Q: What does r²SCAN+rVV10 give for a lone Pd ad-atom directly on ZrN(100), with no layer in between (remark: the program warned about an electronic state)?
A: The minimum adatom–N distance at the TS of the lowest-barrier hop is 2.60 angstrom, the zTS − z_top(clean) for the lowest-barrier hop is 2.11 angstrom, the QTAIM (Bader) charge at the saddle point of the lowest-barrier hop is -0.83 e and the abs(μ_spin) on the adatom (Hirshfeld, easiest-hop saddle) is 0.00 μB.

Q: What does r²SCAN+rVV10 give for a lone Hf ad-atom directly on AlN(10-10), with no layer in between (remark: the adatom is metastable, as it's lower once it enters or rearranges the surface)?
A: The closest N separation at the energetically most favourable adsorption site is 2.02 angstrom, the height above the topmost atom of the clean surface at the most stable adsorption site is 1.51 angstrom, the Bader charge in the most favourable adsorption site is 1.06 e and the size of the adatom's Hirshfeld spin moment at its lowest-energy binding site is 0.69 μB.